When rocksalt strontium monotelluride (Fm3̄m) is calculated with GGA-PBEsol, the polycrystalline shear modulus in the Voigt-Reuss-Hill approximation is 21.92 GPa, the Young's modulus (Voigt–Reuss–Hill average) is 54.61 GPa, the elastic tensor component C11 is 86.59 GPa, the elastic tensor component C12 is 10.35 GPa and the elastic tensor component C44 is 14.87 GPa.

We ran GGA-PBEsol on TaTiMoP3 (P3m1) and found that its resistivity–mean free path product in the basal plane is 37.52 10⁻¹⁶ Ω m², its product of resistivity and electron mean free path along the c direction is 21.57 10⁻¹⁶ Ω m², its VRH Poisson's ratio is 0.254, its speed of sound (longitudinal, polycrystalline) is 6.643 km/s, its vt (polycrystal) is 3.813 km/s and its θD^el is 513.6 K.